## boron nitride (BN) [F$\bar{4}$3m, No. 216], substitutional beryllium impurity at the boron site complexed with interstitial hydrogen, charge -1, spin 1/2, about C3v symmetry, nucleus: N with 4 B at 1.56 to 1.58 Å, 3.09 Å from the atom with the most spin, mean of 3 alike
HSE06 results
remark: this charge is never the stable one
isotropic ¹⁴N hyperfine coupling a: 7.99 MHz
axial ¹⁴N hyperfine coupling b (A∥ = a + 2b): 0.21 MHz
quadrupole coupling eQVzz/h of ¹⁴N: -0.06 MHz
net spin on the atom (in its Voronoi cell): 0.004 electrons
net s spin on the atom (in its PAW sphere): 0.002 electrons
net p spin on the atom (in its PAW sphere): 0.001 electrons

## aluminum nitride (AlN), substitutional nickel impurity at the aluminum site, charge +1, spin 1, about C3v symmetry, nucleus: N with 1 Ni at 1.93 Å and 3 Al at 1.94 Å, 1.93 Å from the atom with the most spin
DD-PBE0 on HSE06 geometries results
remark: may be spin-contaminated
isotropic ¹⁴N hyperfine coupling a: 3.13 MHz
axial ¹⁴N hyperfine coupling b (A∥ = a + 2b): -6.86 MHz
quadrupole coupling eQVzz/h of ¹⁴N: 5.35 MHz
net spin on the atom (in its Voronoi cell): -0.234 electrons